amorphous indium-zinc oxide (1:3 In:Zn), Zn atom (bonded to 4 O; to 5 O without the defect; 2.65 Å from the defect) at an O vacancy with one H 3.9 Å away (charge -1; as H on metal; the missing O was bonded to 1 In and 3 Zn; the metals nearest to the vacant site are Zn at 1.5 Å, Zn at 1.7 Å, Zn at 1.8 Å, Zn at 2.6 Å and Zn at 2.9 Å); r²SCAN (remark: such values missed their lab check; a learned potential made the glass; metals trap two of the electrons, and in HSE06 such forms are almost never as stable as charge +1); ⁶⁷Zn quadrupolar coupling constant C_Q: 19.5 MHz; asymmetry parameter η of the electric field gradient tensor: 0.82
amorphous indium-zinc oxide (2:1 In:Zn), Zn atom (bonded to 4 O; 2.86 Å from the defect) at an O vacancy (charge +2; the missing O was bonded to 3 In; nearest metals In at 2.3 Å, In at 2.7 Å, In at 2.8 Å, Zn at 2.9 Å and Zn at 3.0 Å); LAK on r²SCAN geometries (remark: such values missed their lab check; a learned potential made the glass; includes a lasting rearrangement of the glass); ⁶⁷Zn quadrupolar coupling constant C_Q: -20.3 MHz
amorphous gallium-zinc oxide (1:1 Ga:Zn), Zn atom (bonded to 4 O; 2.50 Å from the defect) at interstitial H (charge -1; as a hydroxyl; nearest metals Zn at 2.4 Å, Zn at 2.5 Å, Ga at 2.6 Å, Ga at 2.8 Å and Zn at 3.0 Å); r²SCAN (remark: such values missed their lab check; a learned potential made the glass; metals trap two of the electrons; includes a lasting rearrangement of the glass); ⁶⁷Zn quadrupolar coupling constant C_Q: 33.9 MHz; asymmetry parameter η of the electric field gradient tensor: 0.55
amorphous In-Ga-Zn-O (In:Ga:Zn = 1:1:4), Zn atom (bonded to 4 O at 1.94 to 2.02 Å), defect-free quenched configuration #5; LAK on r²SCAN geometries (remark: such values missed their lab check; a learned potential made the glass); ⁶⁷Zn quadrupolar coupling constant C_Q: -10.3 MHz
amorphous Ga-Zn oxide (Ga:Zn = 2:1), Zn atom (bonded to 6 O; 3.59 Å from the defect) at interstitial H (charge -1; as a hydroxyl; nearest metals Ga at 2.4 Å, Ga at 2.6 Å, Ga at 2.8 Å, Ga at 2.9 Å and Ga at 3.1 Å); HSE06 on r²SCAN geometries (remark: such values missed their lab check; a learned potential made the glass; metals trap two of the electrons); ⁶⁷Zn quadrupolar coupling constant C_Q: -15.0 MHz
amorphous InGaZnO4 of low density (5.53 g/cm³), Zn atom (bonded to 4 O; 3.34 Å from the defect) at an O vacancy holding one H (charge -1; as H on metal; the missing O was bonded to 1 Ga and 2 Zn; nearest metals Zn at 1.2 Å, Zn at 1.8 Å, Ga at 1.9 Å, Zn at 3.3 Å and Ga at 3.8 Å); r²SCAN (remark: such values missed their lab check; a learned potential made the glass; it may ionize in a larger cell; metals trap two of the electrons, and in HSE06 such forms are almost never as stable as charge +1); ⁶⁷Zn quadrupolar coupling constant C_Q: -28.1 MHz; asymmetry parameter η of the electric field gradient tensor: 0.72
amorphous In-Ga-Zn-O (In:Ga:Zn = 2:1:3), Zn atom (bonded to 4 O at 1.93 to 2.16 Å) (the lower in coupling of 2 such), defect-free quenched configuration #6; r²SCAN with semicore states (remark: such values missed their lab check; a learned potential made the glass); ⁶⁷Zn quadrupolar coupling constant C_Q: -19.9 MHz
amorphous indium-zinc oxide (1:2 In:Zn), Zn atom (bonded to 5 O at 1.99 to 2.29 Å), defect-free quenched configuration #6; LAK on r²SCAN geometries (remark: such values missed their lab check; a learned potential made the glass; the sign means little, as η is near 1); ⁶⁷Zn quadrupolar coupling constant C_Q: 12.9 MHz
amorphous indium-zinc oxide (1:1 In:Zn), Zn atom (bonded to 5 O at 1.90 to 2.43 Å), defect-free quenched configuration #5; r²SCAN with semicore states (remark: such values missed their lab check; a learned potential made the glass); ⁶⁷Zn quadrupolar coupling constant C_Q: 22.7 MHz
amorphous In-Ga-Zn-O (In:Ga:Zn = 3:2:1), Zn atom (bonded to 4 O; 3.75 Å from the defect) at interstitial H (charge -1; as H on metal; nearest metals Ga at 1.5 Å, In at 2.3 Å, Ga at 3.4 Å, Ga at 3.7 Å and Zn at 3.8 Å); HSE06 on r²SCAN geometries (remark: such values missed their lab check; a learned potential made the glass; usually not the lowest form at this charge; includes a lasting rearrangement of the glass); ⁶⁷Zn quadrupolar coupling constant C_Q: -16.5 MHz
amorphous In-Ga-Zn-O (In:Ga:Zn = 1:3:6), Zn atom (bonded to 4 O; 3.64 Å from the defect) at an O vacancy (charge +2; the missing O was bonded to 1 Ga and 3 Zn; nearest metals Zn at 1.7 Å, Ga at 2.3 Å, Ga at 2.6 Å, Zn at 2.8 Å and Zn at 2.8 Å); LAK on r²SCAN geometries (remark: such values missed their lab check; a learned potential made the glass; includes a lasting rearrangement of the glass; the sign means little, as η is near 1); ⁶⁷Zn quadrupolar coupling constant C_Q: 30.8 MHz
amorphous Ga-Zn oxide (Ga:Zn = 1:2), Zn atom (bonded to 4 O; 3.72 Å from the defect) at an O vacancy (charge +2; the missing O was bonded to 4 Zn; nearest metals Zn at 2.2 Å, Zn at 2.6 Å, Zn at 2.8 Å, Ga at 3.1 Å and Zn at 3.3 Å); LAK on r²SCAN geometries (remark: such values missed their lab check; a learned potential made the glass; includes a lasting rearrangement of the glass); ⁶⁷Zn quadrupolar coupling constant C_Q: 16.0 MHz
amorphous gallium-zinc oxide (1:5 Ga:Zn), Zn atom (bonded to 4 O; 2.75 Å from the defect) at an O vacancy holding one H (charge +1; as H on metal; the missing O was bonded to 1 Ga and 2 Zn; nearest metals Zn at 1.7 Å, Zn at 1.9 Å, Ga at 2.4 Å, Zn at 2.8 Å and Zn at 2.8 Å); LAK on r²SCAN geometries (remark: such values missed their lab check; a learned potential made the glass); ⁶⁷Zn quadrupolar coupling constant C_Q: -15.0 MHz
amorphous indium-zinc oxide (1:5 In:Zn), Zn atom (bonded to 4 O; 3.49 Å from the defect) at interstitial H (charge -1; as H on metal; nearest metals Zn at 1.7 Å, Zn at 1.7 Å, Zn at 2.1 Å, Zn at 2.6 Å and In at 3.1 Å); LAK on r²SCAN geometries (remark: such values missed their lab check; a learned potential made the glass; usually not the lowest form at this charge); ⁶⁷Zn quadrupolar coupling constant C_Q: 12.4 MHz
amorphous In-Ga-Zn-O (In:Ga:Zn = 1:3:2), Zn atom (bonded to 4 O; 2.67 Å from the defect) at an O vacancy with one H 2.1 Å away (charge -1; as H on metal; the missing O was bonded to 1 In, 1 Ga and 1 Zn; the metals nearest to the vacant site are Zn at 1.5 Å, Ga at 1.6 Å, In at 2.4 Å, Ga at 3.1 Å and Zn at 3.3 Å); r²SCAN (remark: such values missed their lab check; a learned potential made the glass; the structure isn't a minimum in HSE06; metals trap two of the electrons, and in HSE06 such forms are almost never as stable as charge +1); ⁶⁷Zn quadrupolar coupling constant C_Q: -12.0 MHz; asymmetry parameter η of the electric field gradient tensor: 0.60
amorphous In-Ga-Zn-O (In:Ga:Zn = 5:1:6), Zn atom (bonded to 4 O at 1.93 to 2.02 Å), defect-free quenched configuration #6; r²SCAN with semicore states (remark: such values missed their lab check; a learned potential made the glass); ⁶⁷Zn quadrupolar coupling constant C_Q: 19.3 MHz
amorphous Ga-Zn oxide (Ga:Zn = 5:1), Zn atom (bonded to 4 O; 2.71 Å from the defect) at an O vacancy holding two H (charge 0; as two H on metals; the missing O was bonded to 3 Ga; nearest metals Ga at 1.7 Å, Ga at 1.9 Å, Ga at 2.1 Å, Zn at 2.9 Å and Ga at 3.0 Å); HSE06 on r²SCAN geometries (remark: such values missed their lab check; a learned potential made the glass); ⁶⁷Zn quadrupolar coupling constant C_Q: -14.9 MHz